Calculated properties

At the OFR2 level, Hf3SSeTe4 (P3m1) shows a density of electronic states g(E) within roughly 0.4 eV on either side of the Fermi level of 0.175 states/eV per atom. At the rVV10 level, a neutral O vacancy (V_O) in O8Rb (P4/mmm) (simulation box of 36 atoms) shows a density of electronic states g(E) within roughly 0.4 eV on either side of the Fermi level of 0.431 states/eV per atom.